1. amorphous In-Ga mixed oxide with a molar In-to-Ga ratio of 1:5, Ga atom (bonded to 4 O; 3.86 Å from the defect) at an O vacancy (charge +2; the missing O was bonded to 3 Ga; nearest metals Ga at 2.2 Å, Ga at 2.3 Å, Ga at 2.3 Å, Ga at 3.4 Å and In at 3.4 Å): r²SCAN (remark: not checked against measurements; a learned potential made the glass; without the cell's charged background, about 0.2 eV higher per unit of positive charge; with the core hole its sign may differ) initial-state Ga 1s binding-energy shift (relative to its element's mean in the defect-free film) 0.07 eV, initial-state Ga 1s binding-energy shift (relative to the same atom without the defect) 0.03 eV
2. amorphous Ga-Zn mixed oxide with a molar Ga-to-Zn ratio of 2:1, Ga atom (bonded to 4 O; 2.43 Å from the defect) at interstitial H (charge -1; as a hydroxyl; nearest metals Zn at 2.4 Å, Ga at 2.4 Å, Ga at 2.4 Å, Zn at 2.5 Å and Ga at 2.6 Å): r²SCAN (remark: not checked against measurements; a learned potential made the glass; metals trap two of the electrons; includes a lasting rearrangement of the glass; without the cell's charged background, about 0.2 eV higher per unit of positive charge; with the core hole its sign may differ) initial-state Ga 1s binding-energy shift (relative to its element's mean in the defect-free film) 0.01 eV, initial-state Ga 1s binding-energy shift (relative to the same atom without the defect) 0.12 eV
3. amorphous 1:2:1 indium-gallium-zinc oxide, Ga atom (bonded to 4 O; 2.93 Å from the defect) (the higher in shift of 2 such) at an O vacancy holding one H (charge -1; as H on metal; the missing O was bonded to 2 Ga and 1 Zn; nearest metals Ga at 1.4 Å, Ga at 2.1 Å, Zn at 2.6 Å, Ga at 2.9 Å and Ga at 3.1 Å): r²SCAN (remark: not checked against measurements; a learned potential made the glass; it may ionize in a larger cell; metals trap two of the electrons, and in HSE06 such forms are almost never as stable as charge +1; without the cell's charged background, about 0.2 eV higher per unit of positive charge; with the core hole its sign may differ) initial-state Ga 1s binding-energy shift (relative to its element's mean in the defect-free film) 0.06 eV, initial-state Ga 1s binding-energy shift (relative to the same atom without the defect) -0.02 eV
4. amorphous In-Ga mixed oxide with a molar In-to-Ga ratio of 1:1, Ga atom (bonded to 6 O; 2.93 Å from the defect) at interstitial H (charge -1; as H on metal; nearest metals Ga at 1.7 Å, In at 1.9 Å, Ga at 2.9 Å, Ga at 3.0 Å and In at 3.5 Å): r²SCAN (remark: not checked against measurements; a learned potential made the glass; usually not the lowest form at this charge; without the cell's charged background, about 0.2 eV higher per unit of positive charge; with the core hole its sign may differ) initial-state Ga 1s binding-energy shift (relative to its element's mean in the defect-free film) -0.49 eV, initial-state Ga 1s binding-energy shift (relative to the same atom without the defect) -0.03 eV
5. Ga2O3 (amorphous), Ga atom (with a share of the trapped electrons; neighbours O at 1.88, 1.89 and 1.93 Å; nearest metal Ga at 2.45 Å; 5.11 Å from the defect) at interstitial H (charge -1; as a hydroxyl; nearest metals Ga at 2.3 Å, Ga at 2.5 Å, Ga at 2.7 Å, Ga at 2.8 Å and Ga at 3.0 Å): r²SCAN (remark: not checked against measurements; a learned potential made the glass; metals trap two of the electrons; includes a lasting rearrangement of the glass; without the cell's charged background, about 0.2 eV higher per unit of positive charge; with the core hole its sign may differ) initial-state Ga 1s binding-energy shift (relative to its element's mean in the defect-free film) -0.16 eV, initial-state Ga 1s binding-energy shift (relative to the same atom without the defect) -0.07 eV
6. amorphous 2:1:1 indium-gallium-zinc oxide, Ga atom (bonded to 4 O; to 5 O without the defect; 2.50 Å from the defect) at an O vacancy (charge +2; the missing O was bonded to 2 In and 1 Ga; nearest metals In at 2.0 Å, In at 2.3 Å, Ga at 2.5 Å, In at 3.1 Å and In at 3.4 Å): r²SCAN (remark: not checked against measurements; a learned potential made the glass; includes a lasting rearrangement of the glass; without the cell's charged background, about 0.2 eV higher per unit of positive charge; with the core hole its sign may differ) initial-state Ga 1s binding-energy shift (relative to its element's mean in the defect-free film) 0.79 eV, initial-state Ga 1s binding-energy shift (relative to the same atom without the defect) 0.36 eV
7. amorphous In-Ga-Zn oxide (In:Ga:Zn = 1:4:1), Ga atom (bonded to 4 O; 3.72 Å from the defect) at an O vacancy holding one H (charge +1; as H on metal; the missing O was bonded to 1 In, 1 Ga and 1 Zn; nearest metals Ga at 1.9 Å, In at 2.2 Å, Zn at 2.2 Å, Ga at 3.4 Å and Ga at 3.6 Å): r²SCAN (remark: not checked against measurements; a learned potential made the glass; without the cell's charged background, about 0.2 eV higher per unit of positive charge; with the core hole its sign may differ) initial-state Ga 1s binding-energy shift (relative to its element's mean in the defect-free film) 0.14 eV, initial-state Ga 1s binding-energy shift (relative to the same atom without the defect) 0.17 eV
8. amorphous In-Ga mixed oxide with a molar In-to-Ga ratio of 1:2, Ga atom (bonded to 4 O; 3.09 Å from the defect) at an O vacancy with one H 2.3 Å away (charge -1; as H on metal; the missing O was bonded to 1 In and 3 Ga; the metals nearest to the vacant site are Ga at 1.6 Å, Ga at 1.7 Å, Ga at 2.3 Å, In at 2.7 Å and Ga at 3.3 Å): r²SCAN (remark: not checked against measurements; a learned potential made the glass; metals trap two of the electrons, and in HSE06 such forms are almost never as stable as charge +1; without the cell's charged background, about 0.2 eV higher per unit of positive charge; with the core hole its sign may differ) initial-state Ga 1s binding-energy shift (relative to its element's mean in the defect-free film) 0.25 eV, initial-state Ga 1s binding-energy shift (relative to the same atom without the defect) -0.26 eV
9. amorphous Ga-Zn mixed oxide with a molar Ga-to-Zn ratio of 1:2, Ga atom (bonded to 4 O; 3.93 Å from the defect) at an O vacancy holding two H (charge +2; as one H on metal and a hydroxyl; the missing O was bonded to 1 Ga and 3 Zn; nearest metals Ga at 1.7 Å, Zn at 2.3 Å, Zn at 2.8 Å, Zn at 3.0 Å and Zn at 3.4 Å): r²SCAN (remark: not checked against measurements; a learned potential made the glass; without the cell's charged background, about 0.2 eV higher per unit of positive charge; with the core hole its sign may differ) initial-state Ga 1s binding-energy shift (relative to its element's mean in the defect-free film) 0.16 eV, initial-state Ga 1s binding-energy shift (relative to the same atom without the defect) 0.07 eV
10. amorphous Ga-Zn oxide (Ga:Zn = 1:5), Ga atom (bonded to 4 O; 3.97 Å from the defect) at an O vacancy (charge 0; the missing O was bonded to 4 Zn; nearest metals Zn at 1.5 Å, Zn at 1.8 Å, Zn at 1.9 Å, Zn at 2.5 Å and Zn at 3.3 Å): r²SCAN (remark: not checked against measurements; a learned potential made the glass; with the core hole its sign may differ) initial-state Ga 1s binding-energy shift (relative to its element's mean in the defect-free film) -0.10 eV, initial-state Ga 1s binding-energy shift (relative to the same atom without the defect) 0.06 eV
11. amorphous Ga-Zn oxide (Ga:Zn = 5:1), Ga atom (bonded to 5 O; 2.56 Å from the defect) at an O vacancy (charge +2; the missing O was bonded to 3 Ga; nearest metals Ga at 2.2 Å, Ga at 2.5 Å, Ga at 2.6 Å, Ga at 3.1 Å and Zn at 3.1 Å): r²SCAN (remark: not checked against measurements; a learned potential made the glass; without the cell's charged background, about 0.2 eV higher per unit of positive charge; with the core hole its sign may differ) initial-state Ga 1s binding-energy shift (relative to its element's mean in the defect-free film) 0.42 eV, initial-state Ga 1s binding-energy shift (relative to the same atom without the defect) 0.58 eV
12. amorphous 2:3:1 indium-gallium-zinc oxide, Ga atom (bonded to 5 O; 3.63 Å from the defect) at interstitial H (charge -1; as a hydroxyl; nearest metals Ga at 2.4 Å, Zn at 2.6 Å, In at 2.8 Å, Ga at 3.0 Å and Ga at 3.1 Å): r²SCAN (remark: not checked against measurements; a learned potential made the glass; metals trap two of the electrons, and in HSE06 such forms are almost never as stable as charge +1; includes a lasting rearrangement of the glass; without the cell's charged background, about 0.2 eV higher per unit of positive charge; with the core hole its sign may differ) initial-state Ga 1s binding-energy shift (relative to its element's mean in the defect-free film) -0.12 eV, initial-state Ga 1s binding-energy shift (relative to the same atom without the defect) 0.28 eV
13. amorphous In-Ga mixed oxide with a molar In-to-Ga ratio of 3:1, Ga atom (bonded to 4 O; 2.79 Å from the defect) at interstitial H (charge -1; as H on metal; nearest metals In at 1.8 Å, In at 1.9 Å, Ga at 2.8 Å, In at 3.1 Å and In at 3.4 Å): r²SCAN (remark: not checked against measurements; a learned potential made the glass; usually not the lowest form at this charge; without the cell's charged background, about 0.2 eV higher per unit of positive charge; with the core hole its sign may differ) initial-state Ga 1s binding-energy shift (relative to its element's mean in the defect-free film) 0.16 eV, initial-state Ga 1s binding-energy shift (relative to the same atom without the defect) -0.04 eV
14. amorphous 2:1:3 indium-gallium-zinc oxide, Ga atom (bonded to 4 O; 3.79 Å from the defect) at interstitial H (charge -1; as H on metal; nearest metals In at 1.9 Å, In at 2.0 Å, In at 3.0 Å, Zn at 3.5 Å and Zn at 3.6 Å): r²SCAN (remark: not checked against measurements; a learned potential made the glass; usually not the lowest form at this charge; includes a lasting rearrangement of the glass; without the cell's charged background, about 0.2 eV higher per unit of positive charge; with the core hole its sign may differ) initial-state Ga 1s binding-energy shift (relative to its element's mean in the defect-free film) -0.53 eV, initial-state Ga 1s binding-energy shift (relative to the same atom without the defect) -0.01 eV
15. InGaZnO4 (amorphous), Ga atom (bonded to 4 O; 3.27 Å from the defect) at an O vacancy with one H 2.2 Å away (charge -1; as H on metal; the missing O was bonded to 1 Ga and 2 Zn; the metals nearest to the vacant site are Zn at 1.6 Å, Ga at 1.7 Å, Zn at 1.7 Å, Zn at 2.7 Å and Zn at 3.3 Å): r²SCAN (remark: not checked against measurements; a learned potential made the glass; it may ionize in a larger cell; metals trap two of the electrons, and in HSE06 such forms are almost never as stable as charge +1; without the cell's charged background, about 0.2 eV higher per unit of positive charge; with the core hole its sign may differ) initial-state Ga 1s binding-energy shift (relative to its element's mean in the defect-free film) 0.36 eV, initial-state Ga 1s binding-energy shift (relative to the same atom without the defect) 0.21 eV
16. amorphous 1:1:2 indium-gallium-zinc oxide, Ga atom (bonded to 4 O; 3.05 Å from the defect) at interstitial H (charge -1; as a hydroxyl; nearest metals Ga at 2.3 Å, Zn at 2.4 Å, In at 3.0 Å, Ga at 3.1 Å and In at 3.1 Å): r²SCAN (remark: not checked against measurements; a learned potential made the glass; it may ionize in a larger cell; metals trap two of the electrons, and in HSE06 such forms are almost never as stable as charge +1; without the cell's charged background, about 0.2 eV higher per unit of positive charge; with the core hole its sign may differ) initial-state Ga 1s binding-energy shift (relative to its element's mean in the defect-free film) -0.04 eV, initial-state Ga 1s binding-energy shift (relative to the same atom without the defect) -0.20 eV
17. amorphous In-Ga-Zn oxide (In:Ga:Zn = 1:3:2), Ga atom (bonded to 4 O; 2.74 Å from the defect) at an O vacancy (charge +2; the missing O was bonded to 2 Ga; nearest metals Ga at 1.6 Å, Ga at 2.7 Å, Zn at 2.8 Å, Ga at 3.1 Å and In at 3.5 Å): r²SCAN (remark: not checked against measurements; a learned potential made the glass; includes a lasting rearrangement of the glass; without the cell's charged background, about 0.2 eV higher per unit of positive charge; with the core hole its sign may differ) initial-state Ga 1s binding-energy shift (relative to its element's mean in the defect-free film) 0.18 eV, initial-state Ga 1s binding-energy shift (relative to the same atom without the defect) 0.24 eV
18. amorphous Ga-Zn mixed oxide with a molar Ga-to-Zn ratio of 1:1, Ga atom (bonded to 5 O; 3.24 Å from the defect) at an O vacancy (charge 0; the missing O was bonded to 1 Ga and 3 Zn; nearest metals Zn at 1.6 Å, Zn at 1.6 Å, Zn at 1.9 Å, Ga at 2.2 Å and Ga at 3.2 Å): r²SCAN (remark: not checked against measurements; a learned potential made the glass; with the core hole its sign may differ) initial-state Ga 1s binding-energy shift (relative to its element's mean in the defect-free film) -0.14 eV, initial-state Ga 1s binding-energy shift (relative to the same atom without the defect) -0.05 eV
19. amorphous 3:2:1 indium-gallium-zinc oxide, Ga atom (bonded to 4 O; 2.37 Å from the defect) at interstitial H (charge -1; as H on metal; nearest metals In at 1.8 Å, Ga at 2.4 Å, Ga at 2.9 Å, In at 2.9 Å and Zn at 3.0 Å): r²SCAN (remark: not checked against measurements; a learned potential made the glass; usually not the lowest form at this charge; without the cell's charged background, about 0.2 eV higher per unit of positive charge; with the core hole its sign may differ) initial-state Ga 1s binding-energy shift (relative to its element's mean in the defect-free film) 0.28 eV, initial-state Ga 1s binding-energy shift (relative to the same atom without the defect) 0.02 eV
20. amorphous In-Ga oxide (In:Ga = 2:1), Ga atom (bonded to 4 O; to 5 O without the defect; 3.93 Å from the defect) at an O vacancy (charge +2; the missing O was bonded to 2 In and 1 Ga; nearest metals Ga at 1.9 Å, In at 2.5 Å, In at 2.8 Å, In at 3.2 Å and In at 3.6 Å): r²SCAN (remark: not checked against measurements; a learned potential made the glass; includes a lasting rearrangement of the glass; without the cell's charged background, about 0.2 eV higher per unit of positive charge; with the core hole its sign may differ) initial-state Ga 1s binding-energy shift (relative to its element's mean in the defect-free film) 0.10 eV, initial-state Ga 1s binding-energy shift (relative to the same atom without the defect) 0.29 eV
21. amorphous 3:1:1 indium-gallium-zinc oxide, Ga atom (bonded to 5 O; 3.94 Å from the defect) at interstitial H (charge -1; as H on metal; nearest metals In at 1.8 Å, In at 2.2 Å, In at 2.8 Å, Ga at 3.6 Å and In at 3.6 Å): r²SCAN (remark: not checked against measurements; a learned potential made the glass; the structure isn't a minimum in HSE06; usually not the lowest form at this charge; includes a lasting rearrangement of the glass; without the cell's charged background, about 0.2 eV higher per unit of positive charge; with the core hole its sign may differ) initial-state Ga 1s binding-energy shift (relative to its element's mean in the defect-free film) -0.46 eV, initial-state Ga 1s binding-energy shift (relative to the same atom without the defect) -0.20 eV
22. amorphous 1:3:6 indium-gallium-zinc oxide, Ga atom (bonded to 4 O; 3.74 Å from the defect) at an O vacancy (charge +2; the missing O was bonded to 2 Ga and 1 Zn; nearest metals Ga at 2.0 Å, Zn at 2.5 Å, Zn at 3.1 Å, Ga at 3.2 Å and Zn at 3.4 Å): r²SCAN (remark: not checked against measurements; a learned potential made the glass; includes a lasting rearrangement of the glass; without the cell's charged background, about 0.2 eV higher per unit of positive charge; with the core hole its sign may differ) initial-state Ga 1s binding-energy shift (relative to its element's mean in the defect-free film) 0.22 eV, initial-state Ga 1s binding-energy shift (relative to the same atom without the defect) 0.21 eV